Calculations on a Si dangling bond (backed by two Si and one O) near the interface of SiO2 on Si(001) (1.2 Å into the Si from interface 1, total charge 0, reaction: Si-Cl + H2O → Si-OH + HCl) with r2SCAN+rVV10 (remark: one path at one site in one model; an end point may not be fully relaxed; not checked against measurements) yield an energy of the initial state relative to the neutral passivated site alone and H2O in the gas of -0.66 eV, an energy of the transition state relative to the neutral passivated site alone and H2O in the gas of 0.55 eV and an energy of the final state relative to the neutral passivated site alone and H2O in the gas of 0.42 eV.